Calculated properties

formula  space group  system  method  remark  result
scheelite-type SrZnF4  -  (001) facet, 11.6 Å thick film  hybrid DFT (HSE06)  -  mean nearest-neighbour distance 2.014 Å; slab thickness between the outermost nuclei 10.69 Å; minimum distance between any two atoms 1.901 Å
BaCa2Mg  P4/mmm  (110) facet, 5.5 Å thick film  DFT (r2SCAN)  -  mean nearest-neighbour distance 3.527 Å; slab thickness between the outermost nuclei 3.312 Å; minimum distance between any two atoms 3.267 Å
TiRh2Sn  I4/mmm  (100) facet, 4.1 Å thick film  DFT (r2SCAN)  -  mean nearest-neighbour distance 2.644 Å; slab thickness between the outermost nuclei 2.756 Å; minimum distance between any two atoms 2.593 Å
U4ReOsAl6  P-3m1  (10-10) surface, 4.5 Å film  DFT (PBEsol)  -  mean nearest-neighbour distance 2.582 Å; slab thickness between the outermost nuclei 2.929 Å; minimum distance between any two atoms 2.467 Å
Sc3RhCo2Ge3  Amm2  (010) facet, 22.1 Å thick film  DFT (r2SCAN)  -  mean nearest-neighbour distance 2.527 Å; slab thickness between the outermost nuclei 20.97 Å; minimum distance between any two atoms 2.358 Å
ordered Sn0.5Si1.5GeC  P3m1  (11-20) facet, 7.2 Å thick film  DFT (r2SCAN)  -  mean nearest-neighbour distance 2.070 Å; slab thickness between the outermost nuclei 6.711 Å; minimum distance between any two atoms 1.773 Å
orthorhombic CsAgCl2  -  (001) facet, 5.5 Å thick film  DFT (r2SCAN)  -  mean nearest-neighbour distance 2.780 Å; slab thickness between the outermost nuclei 3.140 Å; minimum distance between any two atoms 2.514 Å
CrGa2S4  P-3m1  sheet, 1 layer  rVV10  -  mean nearest-neighbour distance 2.332 Å; out-of-plane distance between the outermost atoms 9.067 Å; lattice parameter a 3.670 Å
PtAgO2  P2/m  (001) facet, 8.4 Å thick film  DFT (r2SCAN)  -  mean nearest-neighbour distance 2.031 Å; slab thickness between the outermost nuclei 6.709 Å; minimum distance between any two atoms 1.988 Å
Mg5Au3  I4/mcm  (101) facet, 11.9 Å thick film  DFT (r2SCAN)  -  mean nearest-neighbour distance 2.722 Å; slab thickness between the outermost nuclei 11.08 Å; minimum distance between any two atoms 2.611 Å
TiSi  Cmmm  (100) facet, 5.4 Å thick film  DFT (r2SCAN)  -  mean nearest-neighbour distance 2.659 Å; slab thickness between the outermost nuclei 3.731 Å; minimum distance between any two atoms 2.653 Å
HfTi3Mn2  P4/mmm  (101) surface, 8.6 Å film  DFT (PBEsol)  -  mean nearest-neighbour distance 2.523 Å; slab thickness between the outermost nuclei 7.433 Å; minimum distance between any two atoms 2.358 Å
Ti6CN3  P21/m  (001) surface, 8.3 Å film  DFT (r2SCAN)  -  mean nearest-neighbour distance 2.046 Å; slab thickness between the outermost nuclei 7.321 Å; minimum distance between any two atoms 1.943 Å
La2NSeF  C2/m  (110) facet, 11.4 Å thick film  hybrid DFT (HSE06)  -  mean nearest-neighbour distance 2.455 Å; slab thickness between the outermost nuclei 10.62 Å; minimum distance between any two atoms 2.134 Å
SrHfSb2  R-3m  (11-20) facet, 4.2 Å thick film  DFT (r2SCAN)  -  mean nearest-neighbour distance 2.925 Å; slab thickness between the outermost nuclei 2.575 Å; minimum distance between any two atoms 2.797 Å
Na3ScBr6  P-31c  (0001) facet, 19.4 Å thick film  DFT (PBEsol)  -  mean nearest-neighbour distance 2.732 Å; slab thickness between the outermost nuclei 16.43 Å; minimum distance between any two atoms 2.565 Å
Ni8ZnSi2  Immm  (010) facet, 9.3 Å thick film  DFT (r2SCAN)  -  mean nearest-neighbour distance 2.319 Å; slab thickness between the outermost nuclei 8.372 Å; minimum distance between any two atoms 2.253 Å
ordered MoSe0.5S1.5  Pm  sheet, 2-layer  HSE06+D3  -  mean nearest-neighbour distance 2.401 Å; out-of-plane distance between the outermost atoms 9.614 Å; average spacing between adjacent layers 6.365 Å
alpha-quartz SiO2  P3221  (0001) facet, 9.1 Å thick film  DFT (r2SCAN)  -  mean nearest-neighbour distance 1.584 Å; slab thickness between the outermost nuclei 8.212 Å; minimum distance between any two atoms 1.513 Å
MgBeZn2O4  I-42m  (100) surface, 4.4 Å film  DFT (r2SCAN)  -  mean nearest-neighbour distance 1.746 Å; slab thickness between the outermost nuclei 3.740 Å; minimum distance between any two atoms 1.596 Å
BaPd2Ge  P63/mmc  (11-20) facet, 6.6 Å thick film  DFT (r2SCAN)  -  mean nearest-neighbour distance 2.681 Å; slab thickness between the outermost nuclei 4.856 Å; minimum distance between any two atoms 2.481 Å
L21 MnRu2Ga  -  (110) facet, 8.4 Å thick film  DFT (r2SCAN)  not the ground state; doubtful  mean nearest-neighbour distance 2.543 Å; slab thickness between the outermost nuclei 6.724 Å; minimum distance between any two atoms 2.485 Å
ScRuNiSi2  I-4m2  (100) facet, 9.6 Å thick film  DFT (r2SCAN)  -  mean nearest-neighbour distance 2.400 Å; slab thickness between the outermost nuclei 7.961 Å; minimum distance between any two atoms 2.241 Å
ScRuIn  -  (10-10) film, about 11 Å thick (on the ordered crystal's own axes), with Si for the outermost In  DFT (PBEsol)  -  mean nearest-neighbour distance 2.549 Å; out-of-plane distance between the outermost atoms 8.740 Å; distance from a substituted site to the nearest host atom in the film 2.305 Å